Simulation summary

We ran DFT (PBEsol) on Co at the Ir(111)/TiN(111) coincidence interface with N-terminated TiN (1 solute per 1.02 nm², 16:13 surface unit cell match, twist angle 13.9°, TiN strain 0.8% and 0.8%) (remark: not checked against measurements; an idealized interface, with no sites tried inside the TiN) and found that its segregation energy at the most stable site, relative to a substitutional site in bulk Ir (negative = favorable segregation) is -0.82 eV.
We ran scalar-relativistic Hartree-Fock on an isolated pair of neutral Na and Ba atoms (lowest electronic state found, relative to the separate atoms) (remark: not checked against measurements) and found that its energy relative to the separated atoms at R = 1.1 Å is 78.11 eV, its energy relative to the separated atoms at R = 1.2 Å is 56.31 eV, its energy relative to the separated atoms at R = 1.3 Å is 41.53 eV, its energy relative to the separated atoms at R = 1.4 Å is 30.92 eV, its energy relative to the separated atoms at R = 1.5 Å is 23.00 eV and its energy relative to the separated atoms at R = 1.6 Å is 17.12 eV.
We ran HSE06 (relaxed in HSE06) + transition-state theory with r2SCAN prefactors on missing oxygen atom in amorphous In-Ga oxide with an In-to-Ga atomic ratio of 3:1 (N = 180 atoms, sample 3) (remark: a learned potential made the glass; not checked against measurements) and found that its log10 of the defect diffusivity in cm²/s, charge +2, 100 °C is -18.5, its log10 of the defect diffusivity in cm²/s, charge +2, 200 °C is -14.8, its log10 of the defect diffusivity in cm²/s, charge +2, 300 °C is -12.4 and its log10 of the defect diffusivity in cm²/s, charge +2, 400 °C is -10.8.
When the reaction N-H* + Hf(MeCp)2Me(OMe) → N-Hf(MeCp)2Me* + MeOH (Hf(MeCp)2Me(OMe) = methoxo(methyl)bis(methylcyclopentadienyl)hafnium) on non-crystalline Si3N4 with 4.3 surface NH2 and 4.3 surface NH per square nanometer (1.16 nm² supercell) is calculated with r2SCAN+rVV10 (remark: one patch of a glass that a learned potential made; the slab has a lower form), the dTS(H–O) of the bond formed in the reaction is 1.12 Å, the dTS(Hf–N) of the bond formed in the reaction is 2.31 Å, the N–H separation at the saddle point for the bond that breaks is 1.39 Å, the Hf–O separation at the saddle point for the bond that breaks is 2.35 Å, the lower limit of the transition-state imaginary frequency is 394 1/cm and the zero-point vibrational energy (ZPVE) correction to the transition-state energy vs separated reactants is 0.03 eV.
When adsorbed TaF5 + adsorbed Si → adsorbed TaF4 + adsorbed SiF on Si-terminated TaSi2(10-12) is calculated with r2SCAN+rVV10//rev-vdW-DF2 (remark: the same calculation in rev-vdW-DF2 missed its lab check), the transition-state energy relative to the separately adsorbed reactants is 0.71 eV.
We ran ωB97X-D3(BJ) on the gas-phase ligand exchange Pt(acac)2 + AlCl3 → Pt(acac)Cl + Al(acac)Cl2 (acac: acetylacetonate) and found that its R_Pt–O (reacting bond in reactant 1) is 1.99 Å, its Mayer bond index for the Pt-O bond that reacts in the first reactant is 1.21, its Pt partial charge in the first reactant (Hirshfeld scheme) is 0.34 e, its R_Al–Cl (reacting bond in reactant 2) is 2.07 Å, its second-reactant Mayer bond order for the Al–Cl bond that undergoes reaction is 1.27 and its Hirshfeld charge on Al in the second reactant is 0.54 e.
We ran ωB97M-V//ωB97X-D3(BJ) on gaseous SrCp (name: (cyclopentadienyl)strontium) and found that its Sr 5s character of the excess-electron orbital in the relaxed anion is 87 %, its proportion of the added electron's orbital lying outside the occupied shells of the free atoms at the optimized anion geometry is 11 % and its RMS radius of the excess-electron orbital in the relaxed anion is 3.1 Å.
We ran rev-vdW-DF2 on adsorbed SiHCl3 on clean RuAl(110) (adsorbed without dissociation, 1.00/nm²) (remark: at best metastable, as a reacted form is lower in r2SCAN+rVV10) and found that its shortest interfacial Cl-Ru bond, adsorbate Cl to substrate Ru is 2.59 Å.
We ran r2SCAN+rVV10 on a rutile TiO2/GeO2 (001) superlattice (1 and 3 cation planes in turn, stress-free, space group Cmmm) (remark: not checked against measurements) and found that its ECoN(Ge) is 6, its largest germanium shift from the ideal position is 0.01 Å and its largest oxygen shift from the ideal position is 0.04 Å.
When the gas-phase reaction Zr(OEt)4 → Zr(OEt)3 + OEt is calculated with PBE0-D3(BJ), the reactant Zr-O distance to the leaving group is 1.927 Å, the Wiberg-Mayer bond order to the leaving group (total) is 0.95, the relaxed force constant of the cleaved bond, before cleavage is 367 N/m, the Q_Bader(L), L = leaving ligand, reactant geometry is -0.66 e and the electronic dissociation energy with fragments kept at their geometries in the reactant is 497 kJ/mol.
We ran scalar-relativistic ωB97M-V on the Sr + In system (two neutral atoms in free space) (head-on impact, CM-frame energies, lowest electronic state obtained) (remark: not checked against measurements) and found that its classical turning point at 1000 eV is 0.688 Å and its classical turning point at 3000 eV is 0.4835 Å.
When the reaction [C2H3O2]* + Ru(dmpd)2 → dmpd* + [C2H3O2]Ru(dmpd) (Ru(dmpd)2 = bis(2,4-dimethylpentadienyl)ruthenium) at a full inhibitor layer of acetic acid (bound by AcOH + OH* → C2H3O2* + H2O; 3.4 per nm²), less one molecule per cell, on amorphous SiO2 with 4.1 OH/nm² (1.45 nm² supercell) is calculated with ωB97M-V//r2SCAN+rVV10 (remark: not checked against measurements; a spectator ligand has slipped on or left its metal; one patch of a glass that a learned potential made; the slab has a lower form), the reaction energy with the products still adsorbed, referenced to the separated reactants is 0.82 eV.
When a Br atom (no bond to the surface; accepting 5 H bonds from O) of reacted HBr (split into Br (with no bond to the surface) and H (on O)) on amorphous HfO2 with 6.7 OH groups/nm² (0.84 nm⁻² coverage) is calculated with r2SCAN on r2SCAN+rVV10 geometries (remark: one small patch, and a learned potential made the glass; other products may be lower), the ground-state Bader charge of Br is -0.74 e, the net Bader charge of the core-ionized bromine atom, core-hole charge included is 0.06 e and the Bader electrons gained by the adsorbate upon core-hole creation (overestimates the charge transfer) is 0.20.
We ran r2SCAN meta-GGA on oxygen vacancy with incorporated sulfur near the interface between amorphous Al2O3 and the amorphous InGa3Zn2O8 beneath it (0.3 Å deep in a-InGa3Zn2O8, measured from interface 1) (remark: one site in one model; shallow levels aren't counted; includes a wider rearrangement of the stack) and found that its equilibrium charge state for EF = E_VBM of a-InGa3Zn2O8 is 3 e and its q at EF = E_CBM of amorphous InGa3Zn2O8 is 0.00 e.
We ran RPBE//r2SCAN+rVV10 on the reaction Ga(Me2amd)* + H(Me2amd)(g) → Ga(Me2amd)2* + H* (on O) (Me2amd = N,N'-dimethylacetamidinate) at a top Ga atom (originally bonded to 3 O) on bare β-Ga2O3(010) (1.37 nm² cell) (remark: not checked against measurements; a state may be metastable; the surface is metastable, as it has a lower form) and found that its ligand-uptake reaction energy is -1.40 eV.
We ran ωB97X-D3(BJ) on gaseous AlH2(SiH3)⁺ (doublet, cation of: dihydrido(silyl)aluminium) and found that its vibrational zero-point energy is 0.969 eV, its lowest vibrational frequency in the harmonic approximation is 45 1/cm and its highest harmonic vibrational frequency is 2323 1/cm.
When the product complex of the gas-phase silylation Ir(MeCp)(chd) + SiH4 → Ir(SiH3)(chd) + MeCpH (singlet; MeCpH: 1-methylcyclopentadiene, chd: 1,3-cyclohexadiene) is calculated with ωB97X-D3(BJ), the entropy minus the summed entropies of the isolated reactants, all at 1 bar and 298 K is -166.9 J/(mol K) and the Hirshfeld fragment charge (first reactant) is 0.11 e.
When an unsupported (011) nanosheet comprising 8 cationic layers of orthorhombic Pca21-Hf0.5Zr0.5O2 (polar axis c, Hf and Zr in alternate planes, at +1.5% biaxial strain, with 1 × (OH⁻ added on the positive face and H⁺ added on the negative face) per 39 Å² cell) is calculated with r2SCAN+rVV10 (remark: not checked against measurements), the interlayer spacing between cation layers 1 and 2 (numbered from the positively polarized surface) is 1.354 Å, the interlayer spacing between cation layers 2 and 3 (numbered from the positively polarized surface) is 1.972 Å, the interlayer spacing between cation layers 3 and 4 (numbered from the positively polarized surface) is 1.702 Å, the interlayer spacing between cation layers 4 and 5 (numbered from the positively polarized surface) is 1.811 Å, the interlayer spacing between cation layers 5 and 6 (numbered from the positively polarized surface) is 1.719 Å and the interlayer spacing between cation layers 6 and 7 (numbered from the positively polarized surface) is 1.861 Å.
When aqueous [Ba(OH)2(H2O)6] (square antiprismatic, singlet) is calculated with ωB97M-V/SMD//B3LYP-D4 with 12 explicit outer waters, the summed IAO partial charge of the outer waters is 0.05 e.
When adsorbed SiCl2N(C(CH3)(NCH(CH3)2))(CH(CH3)2) on CoSi2(110) (Co/Si termination) is calculated with optB88-vdW//rev-vdW-DF2 (remark: the same calculation in rev-vdW-DF2 missed its lab check), the formation energy referenced to gas-phase CH4, NH3, SiH4, HCl and H2 is 2.85 eV.
When an unsupported 1.13-nm-thick nanosheet with (111) faces, made of cubic Pt in Fm-3m (thickness 5 ML, temperature 300 K, current direction [10-1]) is calculated with r2SCAN on rescaled PBEsol geometries (remark: not checked against measurements), the ballistic conductance per unit width for a Fermi level shift of -0.2 eV is 26.4 G₀/nm, the ballistic conductance per unit width for a Fermi level shift of -0.1 eV is 28.2 G₀/nm, the ballistic conductance per unit width for a Fermi level shift of +0.1 eV is 22.9 G₀/nm and the ballistic conductance per unit width for a Fermi level shift of +0.2 eV is 19.7 G₀/nm.
When a Ga atom (bonded to 4 O; 2.46 Å from the defect) at interstitial H (charge +1; as a hydroxyl; nearest metals Zn at 2.4 Å, Ga at 2.5 Å, Zn at 2.7 Å, Zn at 3.3 Å and Zn at 3.3 Å) in low-density amorphous structure of InGaZnO4 at 4.75 grams per cubic centimetre is calculated with HSE06 on r2SCAN geometries (remark: such values missed their lab check; a learned potential made the glass; includes a lasting rearrangement of the glass), the C_Q (e²qQ/h) of ⁷¹Ga is 21.3 MHz.
We ran r2SCAN meta-GGA on interstitial Cl in tetragonal MgF2 (remark: the guest may have taken a host atom's site) and found that its QTAIM charge of the Cl atom with the defect in the +3 charge state is 1.27 e and its QTAIM charge of the Cl atom with the defect in the +2 charge state is 0.81 e.
When interstitial N at the coincidence interface of Si-terminated CoSi2(111) with Ta-terminated WC-type TaN(0001) (one solute atom per 0.86 nm², matched at 7:12 surface cells, rotated by 10.9°, TaN strained by -2.2% and -2.2%) is calculated with DFT (PBEsol) (remark: the same calculation in r2SCAN missed its lab check; an idealized interface, with no sites tried inside the TaN; the conductor would break within itself first), the ΔW_sep per solute atom (Rice-Wang), solute on the CoSi2 fracture surface, negative for embrittlement is 1.43 eV.
We ran r2SCAN+rVV10 on an antiparallel bilayer of boron phosphide on WS2 with its upper layer shifted 5/12 of the cell's long diagonal from AbA Ac stacking (sites lettered from the bottom, anions in capitals, strained to a common lattice, AbA Ba is at 1/3) (remark: not checked against measurements) and found that its energy relative to AbA Ba stacking is 0.08 meV per unit cell, its d_int (distance between the layers' facing atomic planes) is 3.560 Å and its potential step ΔV (upper minus lower vacuum) is 80.9 mV.
When an Al vacancy defect in orthorhombic Al6Re in Cmcm is calculated with RPBE + transition-state theory with r2SCAN vibrations (remark: the same calculation in r2SCAN missed its lab check on diffusion in compounds), the log10 Dd ∥ b (defect diffusivity in cm²/s, T = 300 °C) is -6.4.
We ran r2SCAN+rVV10//rev-vdW-DF2 on the reaction POF3* → PF3* + O* on Rh(111) (remark: not checked against measurements; the slab's lower magnetic state isn't used) and found that its reaction energy with each species adsorbed separately is -0.77 eV.
We ran PBE0-D3(BJ)//ωB97X-D3(BJ) on H-atom loss on electron ionization of gaseous SiH3Br (products: SiH2Br⁺ + H + 2 e⁻) (remark: not checked against measurements) and found that its 0 K thermochemical threshold energy is 11.53 eV.
We ran r2SCAN+rVV10 on AlN(10-10), with one NH2 on each top Al and one H on each top N, after replacing 2.2 NH2 per nm² by Cl (0.93 nm² surface cell) and found that its vacuum-level shift ΔE_vac from the unmodified surface, with the slab-interior potential as reference is 0.88 eV.
We ran a collision-limit estimate on ωB97M-V//PBE0-D3(BJ) on the gas-phase reaction BMe2(NHiPr) → BMe2 + NHiPr (remark: not checked against measurements) and found that its maximum possible log10 k∞ at 200 °C, k∞ in s⁻¹ is -40.4, its maximum possible log10 k∞ at 300 °C, k∞ in s⁻¹ is -29.7 and its maximum possible log10 k∞ at 400 °C, k∞ in s⁻¹ is -22.2.
When CH3NCH2 adsorbed on Si-terminated hexagonal MoSi2(10-11) is calculated with detailed balance with unit sticking on rev-vdW-DF2 (remark: this method missed its lab check on binding energies), the log10 of the desorption rate constant in s⁻¹ at 200 °C is -1.7, the log10 of the desorption rate constant in s⁻¹ at 300 °C is 1.8 and the log10 of the desorption rate constant in s⁻¹ at 400 °C is 4.2.
When the reaction O(g) → O(surface) on initially bare Ru(0001), after adsorbing 5.3 O per nm² (0.76 nm² cell) is calculated with r2SCAN+rVV10 (remark: this method missed its lab check), the coverage-averaged reaction energy, 0 → this coverage is -5.93 eV.